First-principles data

crystal & symmetry & system & functional & remark & result \\
\hline
clean (111) surface of rhodium & - & band of the symmetric Rh-C stretch of CH3 bonded to two Rh (one mode per cell) at the reacting site after the step AlMe3 → AlMe2* + Me*, A$_{cell}$ = 1.0 nm² & rev-vdW-DF2 & the product may have lower forms & mean length of the bonds involved in the stretch 2.150 Å \\
Si (elemental silicon) & - & native Si interstitial (Si$_{\mathrm{i}}$), total spin moment of 1 μB in the +1 charge state and 0 μB in the 0 charge state, with a metastable structure in the 0 charge state & r²SCAN + one-dimensional multiphonon theory with HSE06 coupling & one charge is never the lowest (negative U); one vibration describes it poorly; from an extrapolated curve; near or past the s-wave limit, so it only shows fast capture; such values missed their lab check badly, and real capture can be far faster & direct MPE electron capture cross section at room temperature (initial charge +1) 1.5e-13 cm² \\
the reaction Hf(CH3)* → Hf* + CH3* on Si-terminated HfSi(210) (axes b < c < a) & - & - & r²SCAN+rVV10//rev-vdW-DF2 & this method puts whole depositions too far uphill & reaction energy with each species adsorbed separately 1.22 eV \\
MgCl$_{2}$(10-14) facet & - & reaction Mg(CNCH3)2* + 2 Cl* → Mg vacancy + MgCl2(CNCH3)2(g) at a top Mg atom (originally bonded to 5 Cl), A = 1.56 nm² per surface cell & ωB97M-V//r²SCAN+rVV10 & not checked against measurements; a state may be metastable & energy to desorb the etch product 2.95 eV \\
alpha-quartz SiO2 & P3221 & Mg on Si's site next to S on O's site, in its lowest form at each charge & DD-r²SCAN & not checked against measurements & charge-state transition level (0/-) referenced to the VBM 5.60 eV; pressure coefficient of ε(0/-1) − E$_{V}$ 106 meV/GPa; ∂(E$_{CBM}$ − ε(0/-1))/∂P 23 meV/GPa \\
HfZrO4 & Pc & W on Hf's site, polar orthorhombic phase, Hf and Zr in alternate (001) planes, charge +1, spin 1/2, about C1 symmetry, nucleus: O with 1 W at 1.93 Å, 1 Hf at 2.23 Å and 1 Zr at 2.24 Å, 1.93 Å from the atom with the most spin & HSE06 & - & smallest-magnitude principal value of the ¹⁷O hyperfine tensor 8.13 MHz; oxygen-17 hyperfine interaction tensor eigenvalue with the middle absolute value 10.4 MHz; oxygen-17 hyperfine interaction tensor eigenvalue farthest from zero -19.1 MHz; core-polarization contribution to the ¹⁷O isotropic hyperfine coupling constant 5.09 MHz \\
monoclinic HfO2 & P21/c & La on Hf's site next to W on Hf's site, charge +2, spin 1/2, about C1 symmetry, nucleus: O with 2 Hf at 2.04 to 2.08 Å, 1 O at 2.09 Å and 1 La at 2.36 Å, 2.09 Å from the atom with the most spin & DD-PBE0 on HSE06 geometries & - & ¹⁷O Fermi contact term -56.2 MHz; axial component of the ¹⁷O hyperfine tensor, (A∥ − A$_{iso}$)/2 -73.5 MHz; ¹⁷O quadrupole coupling constant -7.03 MHz; N↑ − N↓ in the atom's Voronoi cell 0.440 electrons \\
SrO-terminated tetragonal SrTiO$_{3}$ (001), originally clean, after adsorbing 9.9 HBr per square nanometre & - & A = 1.21 nm² per surface cell & r²SCAN+rVV10 & a lower structure may exist; a rebuilt layer, which a real surface needn't reach & ⟨q$_{Bader}$⟩, added H, CN_O = 1 0.58 e; mean H-O bond length for added H bonded to 1 O 0.970 Å \\
reaction Ta((CH3)3CN)(N(CH3)2)* → Ta(N(CH3)2)* + (CH3)3CN* on Al-terminated Al3Ta(110) precovered with 17.2 Al per nm² & - & lateral cell area: 1.4 nm² & harmonic transition-state theory on RPBE//rev-vdW-DF2 & the surface itself rearranges; an adsorbed state may be short-lived; the barrier may be too high, as the path starts above the reactants' lowest state; the saddle has no imaginary mode on a rigid slab; a lower path, on which other bonds change too, may exist & common logarithm of the rate constant of the back reaction in s⁻¹ per site, at 300 °C and unit coverages 2.0 \\
fluorine-terminated (110) face of rutile TiO$_{2}$ with 5.2 bridging and 5.2 singly coordinated F per nm² & - & etch step *TiF + *O + HF(g) + H2O(g) → *TiF-F + *O-H + H2O(g) (HF splitting its H-F bond over TiF and O, with H2O as the proton's relay), A = 1.15 nm² per surface cell & RPBE//r²SCAN+rVV10 & not checked against measurements; a higher saddle may lie on the way; sensitive to the slab's thickness; the product is barely a minimum; the saddle covers only a later part of the step; the saddle covers only part of the step; the surface is metastable, as it has a lower form & activation energy of the reverse reaction, measured from the adsorbed products 0.08 eV \\
surface reaction cyclo[CH$_{2}$CHCHCHCHCH](ads) → C$_{6}$H$_{6}$(ads) + H(ads) on Pt(111) & - & - & harmonic transition-state theory on RPBE//rev-vdW-DF2 & - & log10 of the forward rate coefficient in s⁻¹ at 200 °C 5.9; log10 of the forward rate coefficient in s⁻¹ at 300 °C 7.3; log10 of the forward rate coefficient in s⁻¹ at 400 °C 8.2; common logarithm of the rate constant of the back reaction in s⁻¹ per site, at 300 °C and unit coverages 3.9 \\
gaseous MgF & - & name: magnesium monofluoride & binary-encounter-Bethe (BEB) theory on G0W0 levels//ωB97X-D3(BJ) & not checked against measurements & total electron ionization cross section at 10 eV 0.416 Å²; total electron ionization cross section at 12 eV 0.789 Å²; total electron ionization cross section at 15 eV 1.42 Å²; total electron ionization cross section at 20 eV 2.38 Å²; total electron ionization cross section at 30 eV 3.43 Å²; total electron ionization cross section at 50 eV 4.12 Å² \\